Calculated properties

* SrAl$_{2}$Te$_{4}$ (I4/m): r2SCAN+rVV10 formation energy -0.92 eV/atom
* Y5In2Si (Pbam): DFT (r2SCAN) states at the Fermi level 0.56 per eV per atom
* CeZnSbO (P4/nmm): DFT (r2SCAN) site moments (Ce) 0.93 μB
* Au$_{3}$In$_{2}$Sb$_{2}$ (C2/m): DFT (r2SCAN) elastic constant (C11) 115 GPa, elastic constant (C12) 52.5 GPa, elastic constant (C13) 56.4 GPa, elastic constant (C22) 108 GPa, elastic constant (C23) 64.9 GPa, elastic constant (C33) 104 GPa
* CaICl (C2/m): r2SCAN+rVV10 formation energy -2.31 eV/atom
* V$_{3}$O$_{5}$F (Pc): r2SCAN+U magnetisation 0.51 T
* Sr$_{2}$Pd$_{6}$AlP (R-3m): DFT (r2SCAN) sunlight absorbed by an opaque piece 45 %, daylight through a 10 nm film 30 %, width of hyperbolic range 0.00 eV, mean interband ε2 from 800 to 2500 nm 37
* Fr$_{2}$PuI$_{6}$ (Fm-3m): r2SCAN+rVV10 nearest neighbours (Pu–I) 2.99 Å, nearest neighbours (Fr–I) 4.18 Å
* K$_{2}$Hf(OH)$_{6}$ (R-3): r2SCAN+rVV10 shifted to the HSE06 gap onset of direct absorption at 1 per μm 7.21 eV, calculated onset above band gap 0.28 eV, onset of direct absorption at 10 per μm 7.79 eV, direct absorption at 589 nm 0.00 per μm, efficiency of an ideal solar cell 0.5 μm thick by direct absorption 0.0 %
* K$_{2}$PbTe$_{3}$O$_{12}$ (R-3m): DFT (r2SCAN) electrons per atom (filled shells, Te 5s) 0.7, band centre from the valence band top (filled shells, Te 5s) -9.75 eV, electrons per atom (filled shells, Te 5p) 1.2, band centre from the valence band top (filled shells, Te 5p) -5.64 eV, electrons per atom (filled shells, O 2p) 5.0, band centre from the valence band top (filled shells, O 2p) -2.26 eV
* Rb$_{2}$PdO$_{2}$ (Immm): DFT (r2SCAN) formation energy -1.12 eV/atom
* Sr$_{2}$ZnReO$_{6}$ (I4/m): DFT (r2SCAN) field gradient Vzz (Sr) -3.31 ×10²¹ V/m², field gradient's asymmetry (Sr) 0.48, quadrupole coupling size (Sr) 24.4 MHz, highest NQR line (Sr) 3.99 MHz, field gradient Vzz (Zn) -0.84 ×10²¹ V/m², field gradient's asymmetry (Zn) 0.55
* KBaBP$_{2}$O$_{8}$ (Cc): DFT (r2SCAN) energy above hull 0.0 meV/atom, cohesive energy 5.71 eV/atom, density 3.35 g/cm³; vs experimental value: KBaBP2O8 (tetragonal, I-42d): density 3.378 g/cm³ (single crystal, calculated from X-ray cell)
* Ta$_{2}$WSe$_{2}$S$_{4}$ (P3m1): r2SCAN+rVV10 resistivity times mean free path along worst axis 413 ×10⁻¹⁶ Ω m², spin polarisation of current 14 %
* LaIrGeSi2 (I4mm): DFT (r2SCAN) absorption of a small sphere in water (400 to 700 nm) 12 μm²/μm³, absorption of a small sphere in water (700 to 1350 nm) 4.5 μm²/μm³
* CuSn$_{2}$ (Pnma): DFT (r2SCAN) unscreened plasma energy of free electrons 6.63 eV, least unscreened plasma energy over polarisations 6.15 eV, lowest plasmon 13.65 eV, plasmonic quality −ε1/ε2 at 633 nm 1.1, sunlight absorbed by an opaque piece 19 %, daylight through a 10 nm film 13 %
* Y$_{2}$SnSe$_{4}$ (Cmcm): r2SCAN+rVV10 electron density of states mass 1.1 m_e, effective density of conduction states at 300 K 3e+19 per cm³, distance to the next conduction band 0.00 eV, hole mass 0.67 m_e, hole density of states mass 0.72 m_e, effective density of valence states at 300 K 1.5e+19 per cm³
* RbNaPtS$_{2}$ (Cmc2$_{1}$): r2SCAN shifted to the HSE06 gap refractive index at long wavelengths 2.28, electronic permittivity 5.22, refractive index at 589 nm 2.44, birefringence at long wavelengths 0.470, birefringence at 589 nm 0.593, onset of direct absorption at 1 per μm 3.01 eV
* Pt2InGe (Pbcm): DFT (r2SCAN) width of hyperbolic range 0.30 eV, mean interband ε2 from 800 to 2500 nm 33
* CaTi$_{2}$Pt$_{2}$ (I4/mmm): DFT (r2SCAN) electrons per atom (filled shells, Ti 3d) 2.9, band centre from the Fermi level (filled shells, Ti 3d) -2.29 eV, electrons per atom (filled shells, Pt 5d) 8.9, band centre from the Fermi level (filled shells, Pt 5d) -4.42 eV
* RbK2BiSe3 (P213): r2SCAN+rVV10 mean electron effective mass 3.40 m_e
* Sr$_{3}$Cu$_{2}$O$_{7}$ (I4/mmm): DFT (r2SCAN) colour CIELAB (L*) 75, colour CIELAB (a*) 4, colour CIELAB (b*) 8, colour CIELAB (C*) 9
* MnNi$_{2}$Cu (P4/mmm): DFT (r2SCAN) wavelength (dip in reflectance) 500 nm, reflectance (dip in reflectance) 49 %
* YPtAsO (P4/nmm): DFT (r2SCAN) states at the Fermi level 0.37 per eV per atom
* BaAgAs (I4$_{1}$md): r2SCAN+rVV10 energy above hull 42 meV/atom, cohesive energy 3.72 eV/atom, density 6.47 g/cm³
* Sr$_{8}$Bi$_{5}$Te (I-4): r2SCAN+rVV10 shear modulus 18.6 GPa, Young's modulus 47.2 GPa, Poisson ratio 0.26, density 6.08 g/cm³, hydrostatic bulk modulus 33.4 GPa, universal anisotropy index 0.46
* BaAg(CO3)2 (C2/c): DFT (r2SCAN) gap slope with pressure 0.9 meV/GPa, calculated gap slope with log volume -0.05 eV, calculated least direct gap slope with log volume -0.25 eV, log moment slope with log volume -0.05, hydrostatic bulk modulus 51.4 GPa
* C$_{14}$H$_{14}$ClNO$_{4}$ (P-1): r2SCAN+rVV10 electrons per atom (filled shells, N 2p) 3.5, band centre from the valence band top (filled shells, N 2p) -4.33 eV, electrons per atom (filled shells, Cl 3p) 5.1, band centre from the valence band top (filled shells, Cl 3p) -3.91 eV
* C$_{12}$H$_{9}$BrN$_{2}$O (P-1): r2SCAN+rVV10 formation energy -0.07 eV/atom
* BaSrNH (R3m): DFT (r2SCAN) formation energy -0.71 eV/atom
* ZrPd2In2 (Pmmn): DFT (r2SCAN) states at the Fermi level 0.41 per eV per atom
* Cs$_{6}$CaF$_{8}$ (R-3): DFT (r2SCAN) energy above hull 53 meV/atom, cohesive energy 3.98 eV/atom, density 4.53 g/cm³